formula & system & theory & remark & quadrupole coupling C_Q of ⁷¹Ga [MHz] \\
\hline
low-density amorphous InGaZnO4 (5.24 g/cm³) & Ga atom (bonded to 5 O; 2.37 Å from the defect) at interstitial H (charge -1; as a hydroxyl; nearest metals Ga at 2.4 Å, Zn at 2.5 Å, Ga at 3.1 Å, Ga at 3.6 Å and Zn at 3.6 Å) & LAK on r2SCAN geometries & such values missed their lab check; a learned potential made the glass; it may ionize in a larger cell; metals trap two of the electrons, and in HSE06 such forms are almost never as stable as charge +1; includes a lasting rearrangement of the glass; the sign means little, as η is near 1 & 10.7 \\